DFT results

With DFT (r2SCAN), we obtain for a Ti-for-Al substitution paired with a Mg-for-Al substitution in wurtzite aluminium nitride (P6<sub>3</sub>mc, #186) (net charge 0 e) (remark: such values missed their lab check, which had only other elements) an initial-state Al 2p core-level binding energy shift relative to the pristine crystal for an atom 2.7 Å from the defect center of -0.09 eV, an initial-state Al 2p core-level binding energy shift relative to the pristine crystal for an atom 3.8 Å from the defect center of 0.23 eV, an initial-state Al 2p core-level binding energy shift relative to the pristine crystal for an atom 4.1 Å from the defect center of -0.28 eV, an initial-state chemical shift of the Al 2p binding energy with respect to the defect-free host, averaged over 2 atoms located 4.4 Å from the center of the defect of -0.24 eV and an initial-state chemical shift of the Al 2p binding energy with respect to the defect-free host, averaged over 2 atoms located 4.5 Å from the center of the defect of 0.22 eV.
Calculations on a Zr-for-Al substitution paired with a N-for-O substitution in α-aluminum(III) oxide (net charge 0 e) with DFT (r2SCAN) (remark: such values missed their lab check, which had only other elements) yield an initial-state Al 2p core-level binding energy shift relative to the pristine crystal for an atom 2.2 Å from the defect center of -0.30 eV, an initial-state Al 2p core-level binding energy shift relative to the pristine crystal for an atom 2.4 Å from the defect center of -0.41 eV and an initial-state Al 2p core-level binding energy shift relative to the pristine crystal for an atom 2.6 Å from the defect center of -0.37 eV.